First-principles data

Q: What does GGA-PBEsol give for Cl substituting for O (site 4 of 6) in Ca2LaRuO6 in Pc (1 in 24) (remark: not the ground state)?
A: The cell spin magnetic moment is 11 μB and the max. atomic spin moment ms is 1.576 μB.

Q: What does GGA-PBEsol give for a neutral Al vacancy (next to 10 Al and 2 Cr) in CrAl7 in Fm-3m (32-atom cell) (remark: doubtful)?
A: The cell spin magnetic moment is 11.89 μB.

Q: What does LDA give for the point defect V_Ag^0 (6-fold site) in Ag3CsBr6 in P1 (supercell of 30 atoms) (remark: doubtful)?
A: The cell spin magnetic moment is 0.000 μB and the max. atomic spin moment ms is 0.000 μB.

Task: estimate the GGA-PBEsol result for the point defect V_Zn^0 (site 2 of 2) in Zn3Rb2O4 in C2/c (supercell of 36 atoms).
Answer: cell spin magnetic moment 1.924 μB and max. atomic spin moment ms 0.260 μB

Q: What does LDA give for the point defect Li_Si (site 1 of 2) in silica in P2_12_12_1 (1 in every 8 substituted)?
A: The cell spin magnetic moment is 3 μB and the max. atomic spin moment ms is 0.398 μB.

Q: What does LDA give for the point defect Sb_Se (site 1 of 2) in Sn3S4Se2 in P3m1 (12.5% Sb-doped) (remark: doubtful)?
A: The cell spin magnetic moment is 0.229 μB and the max. atomic spin moment ms is 0.056 μB.

Task: estimate the HISS result for the point defect Au_Ni (site 3 of 3) in Ni7Cr in P-6m2 (1 in every 21 substituted) (remark: doubtful: the cells may be in different spin or electronic states, so their differences needn't come from the stated change).
Answer: cell spin magnetic moment 29.52 μB

Task: estimate the r²SCAN result for Sr substituting for Ba (10-fold site) in Ba3VO5 in I4/mcm (1 in 12).
Answer: cell spin magnetic moment 4 μB and max. atomic spin moment ms 0.738 μB

Q: What does r²SCAN give for Au substituting for Cu in CuNb2O6 in P-1 (1 in 4) (remark: not the ground state; doubtful: two programs disagree under PBEsol)?
A: The cell spin magnetic moment is 2 μB.

Task: estimate the PBEsol+SOC result for the point defect Mn_Ge in magnesium germanium phosphide in I-42d (1 in every 8 substituted).
Answer: cell spin magnetic moment 2.998 μB, max. atomic spin moment ms 2.851 μB and largest single-atom μ_orb (magnitude) 0.003 μB

Task: estimate the GGA-PBEsol result for the point defect Ag_Cd in chalcopyrite cadmium tin arsenide (1 in every 8 substituted) (remark: doubtful).
Answer: cell spin magnetic moment 0.417 μB and max. atomic spin moment ms 0.041 μB

Task: estimate the BLYP result for the point defect Nb_V in VCaO2 in C2/m (1 in every 8 substituted) (remark: doubtful: the moment doesn't fit the electron count, so bands are partly filled on this k-mesh).
Answer: cell spin magnetic moment 1.476 μB and max. atomic spin moment ms 2.389 μB

Task: estimate the LDA result for a neutral Au vacancy in Ca2AuO2Br in R-3m (24-atom cell).
Answer: cell spin magnetic moment 0.988 μB and max. atomic spin moment ms 0.237 μB

Q: What does r²SCAN give for the point defect W_Re in nickel perrhenate in P-3m1 (1 in every 6 substituted)?
A: The cell spin magnetic moment is 7 μB and the max. atomic spin moment ms is 1.821 μB.

Task: estimate the GGA-PBEsol result for a neutral Mg vacancy in MgZn2WO6 in R3 (40-atom cell).
Answer: cell spin magnetic moment 2 μB and max. atomic spin moment ms 0.228 μB

Q: What does r2SCAN+D3(BJ)-ATM give for the point defect Li_Zn in ZnMg2O3 in P4_2/mmc (1 in every 4 substituted)?
A: The cell spin magnetic moment is 1 μB and the max. atomic spin moment ms is 0.132 μB.